{"compound": "rhombohedral KScC2O6", "space_group": "R-3", "method": "MACE-MPA-0+D3(BJ) (machine-learned potential)", "elastic constant C44 [GPa]": 16.11, "Poisson's ratio (Hill average)": 0.297, "longitudinal speed of sound in a polycrystal [km/s]": 5.520, "transverse speed of sound in a polycrystal [km/s]": 2.967, "elastic Debye temperature [K]": 420.4}